DFT results

Within r2SCAN meta-GGA, hexagonal Ba1 Ge1 Sn1 (space group P63/mmc, No. 194) is found to have a Re εr at 633 nm wavelength of 11 and a dielectric loss factor ε″ at 633 nm wavelength of 19.
Within r2SCAN meta-GGA, La2CuN (space group Cmcm) is found to have a Re εr at 633 nm wavelength of 3.0 and a dielectric loss factor ε″ at 633 nm wavelength of 11.
Within r2SCAN meta-GGA, monoclinic Cr1 Mo4 V8 (space group C2/m, No. 12) is found to have a Re εr at 633 nm wavelength of -1.5 and a dielectric loss factor ε″ at 633 nm wavelength of 29.
Within r2SCAN meta-GGA, PdAuSe4 (space group P2/m) is found to have a Re εr at 633 nm wavelength of 4.6 and a dielectric loss factor ε″ at 633 nm wavelength of 15.
Within r2SCAN meta-GGA, orthorhombic Ag3 Cl6 Li1 (space group Cmmm, No. 65) is found to have a Re εr at 633 nm wavelength of 1.1 and a dielectric loss factor ε″ at 633 nm wavelength of 2.6.
Within r2SCAN meta-GGA, Sc4GeTe3 (space group I4/mmm) is found to have a Re εr at 633 nm wavelength of 6.4 and a dielectric loss factor ε″ at 633 nm wavelength of 9.4.
tetragonal Ga1 Pt4 Sb3 Sr2 (space group P-4m2, No. 115) was studied in r2SCAN meta-GGA, where its Re εr at 633 nm wavelength equals -4.2 and its dielectric loss factor ε″ at 633 nm wavelength equals 12.
Within r2SCAN meta-GGA, orthorhombic Ge2 Ni3 Sr2 (space group Pmma, No. 51) is found to have a Re εr at 633 nm wavelength of -2.4 and a dielectric loss factor ε″ at 633 nm wavelength of 13.
Within r2SCAN+rVV10, monoclinic Ba1 I4 La1 (space group C2/c, No. 15) is found to have a Re εr at 633 nm wavelength of 3.4 and a dielectric loss factor ε″ at 633 nm wavelength of 1.5.
Within r2SCAN meta-GGA, orthorhombic Cu3 Ga1 Y2 (space group Fmmm, No. 69) is found to have a Re εr at 633 nm wavelength of -12 and a dielectric loss factor ε″ at 633 nm wavelength of 9.1.
Within r2SCAN meta-GGA, hexagonal Mn3 Si1 Ta2 (space group P63/mmc, No. 194) is found to have a Re εr at 633 nm wavelength of 1.8 and a dielectric loss factor ε″ at 633 nm wavelength of 29.
orthorhombic Al5 Ru6 Zn1 (space group Immm, No. 71) was studied in r2SCAN meta-GGA, where its Re εr at 633 nm wavelength equals -6.1 and its dielectric loss factor ε″ at 633 nm wavelength equals 3.2.
Within r2SCAN meta-GGA, orthorhombic Al1 Pt1 Zn1 (space group Cmcm, No. 63) is found to have a Re εr at 633 nm wavelength of -3.3 and a dielectric loss factor ε″ at 633 nm wavelength of 5.9.
Within r2SCAN meta-GGA, orthorhombic Au1 Ni4 Zn3 (space group Pmma, No. 51) is found to have a Re εr at 633 nm wavelength of -6.3 and a dielectric loss factor ε″ at 633 nm wavelength of 16.
hexagonal Ag1 Au1 In3 Ir1 Y3 (space group P-6, No. 174) was studied in r2SCAN meta-GGA, where its Re εr at 633 nm wavelength equals -2.6 and its dielectric loss factor ε″ at 633 nm wavelength equals 21.
Within r2SCAN meta-GGA, tetragonal Mo1 V4 W5 (space group P4/mmm, No. 123) is found to have a Re εr at 633 nm wavelength of -0.54 and a dielectric loss factor ε″ at 633 nm wavelength of 25.
rhombohedral Ag3 Se3 Sr1 (space group R-3, No. 148) was studied in r2SCAN+rVV10, where its Re εr at 633 nm wavelength equals 3.4 and its dielectric loss factor ε″ at 633 nm wavelength equals 0.17.
Within r2SCAN meta-GGA, Ca2ZnIn3 (space group Cm) is found to have a Re εr at 633 nm wavelength of 0.55 and a dielectric loss factor ε″ at 633 nm wavelength of 30.
Within r2SCAN meta-GGA, hexagonal Ga2 Mg6 Ru1 (space group P-62m, No. 189) is found to have a Re εr at 633 nm wavelength of -11 and a dielectric loss factor ε″ at 633 nm wavelength of 25.
Ca2Pt4Sn3 (space group Cmce) was studied in r2SCAN meta-GGA, where its Re εr at 633 nm wavelength equals -7.3 and its dielectric loss factor ε″ at 633 nm wavelength equals 12.
HfPd14Zn (space group P4/mmm) was studied in r2SCAN meta-GGA, where its Re εr at 633 nm wavelength equals -10 and its dielectric loss factor ε″ at 633 nm wavelength equals 21.
monoclinic Au1 Mg2 Zn6 (space group C2/m, No. 12) was studied in r2SCAN meta-GGA, where its Re εr at 633 nm wavelength equals -15 and its dielectric loss factor ε″ at 633 nm wavelength equals 29.
Within r2SCAN meta-GGA, orthorhombic Ga2 Mg1 Rh1 (space group Cmcm, No. 63) is found to have a Re εr at 633 nm wavelength of 2.5 and a dielectric loss factor ε″ at 633 nm wavelength of 16.
orthorhombic Ga1 In8 Sn2 (space group Immm, No. 71) was studied in r2SCAN meta-GGA, where its Re εr at 633 nm wavelength equals -40 and its dielectric loss factor ε″ at 633 nm wavelength equals 23.